1. cubic gold(I) sulfide (Au₂S) (space group Pn3̄m), (110) facet: r2SCAN (remark: may be polar) surface energy γ 0.83 J/m²
2. monoclinic CsTlGe₂Te₄ (010) surface (space group P2₁/c): r²SCAN+rVV10 surface energy γ 0.26 J/m²
3. orthorhombic MgNb₂O₄ (010) surface (space group Pnnm): r2SCAN surface energy γ 1.51 J/m²
4. Cu2BeGeS4 (space group I-42m), (112) surface: r2SCAN (remark: may be polar) surface energy γ 0.55 J/m²
5. monoclinic Sc₇Ti₄N₁₂ (111̄) surface (space group C2/m): r2SCAN surface energy γ 1.29 J/m²
6. orthorhombic CsRbK₂Pd₂P₄ (013) surface (space group Amm2): r²SCAN+rVV10 (remark: may be polar) surface energy γ 0.55 J/m²
7. tetragonal MgAl₂SiAs₄ (121) surface (space group I4̄): r²SCAN+rVV10 surface energy γ 0.95 J/m²
8. BaLaY3Si3O13 (space group P21), (010) surface: r2SCAN (remark: may be polar) surface energy γ 0.94 J/m²
9. U4WMo (space group P6/mmm), (10-11) surface: LDA surface energy γ 2.68 J/m²
10. monoclinic lead fluorosilicate (PbSiF₆) (space group C2/c), (111) facet: r²SCAN+rVV10 surface energy γ 0.35 J/m²
11. tetragonal Sr₂ZnF₂ (101) surface (space group I4/mmm): r2SCAN surface energy γ 0.43 J/m²
12. Tl2Sb2O(PO4)2 (space group Cm), (100) surface: r2SCAN surface energy γ 0.10 J/m²
13. orthorhombic Sr₃AgHBrF₃ (001) surface (space group Pmmn): r2SCAN surface energy γ 0.09 J/m²
14. WTe (space group P63/m), (12-30) surface: r²SCAN+rVV10 surface energy γ 0.19 J/m²
15. monoclinic MnZrF₆·5H₂O (110) surface (space group C2): r²SCAN+U+rVV10 surface energy γ 0.40 J/m²
16. As4S5 (space group P21/m), (001) surface: r²SCAN+rVV10 surface energy γ 0.19 J/m²
17. tetragonal Hf₂(BO₄)(PO₄) (space group I4̄m2), (100) facet: r2SCAN surface energy γ 0.88 J/m²
18. tetragonal Sr₈As₅Br (112) surface (space group I4̄): r²SCAN+rVV10 (remark: may be polar) surface energy γ 0.78 J/m²
19. SnGeAs3P (space group P2), (110) surface: r2SCAN (remark: may be polar) surface energy γ 0.53 J/m²
20. PON (space group Ima2), (110) surface: r2SCAN (remark: may be polar) surface energy γ 1.77 J/m²
21. tetragonal CdZnSb₃As (103) surface (space group P4₁): r2SCAN (remark: may be polar) surface energy γ 0.43 J/m²
22. Cu3Ti-type Cu₃Sn (001) surface: r2SCAN surface energy γ 0.89 J/m²
23. tetragonal HgGaAlGeAs₄ (103) surface (space group P4̄2₁m): r2SCAN surface energy γ 0.65 J/m²
24. Ca16Si14BAsN32 (space group P2), (010) surface: r2SCAN (remark: may be polar) surface energy γ 1.74 J/m²